Simulation summary

Within DD-PBE0 on HSE06 geometries, N_Al in aluminum nitride (AlN) (charge +3, spin 1/2, about Cs symmetry, nucleus: Al with 4 N at 1.88 to 1.90 Å, 4.6 Å from the atom with the most spin, mean of 2 alike) is found to have a quadrupole coupling eQVzz/h of ²⁷Al of 2.01 MHz and a net spin on the atom (in its Voronoi cell) of 0.004 electrons.

Al_i in alpha-alumina (charge 0, spin 1/2, about C3 symmetry, nucleus: Al with 3 O at 1.81 Å, part of the defect and with the most spin) was studied in PBEsol on HSE06 geometries (remark: the state is in doubt), where its quadrupole coupling eQVzz/h of ²⁷Al equals 6.67 MHz and its net spin on the atom (in its Voronoi cell) equals 0.299 electrons.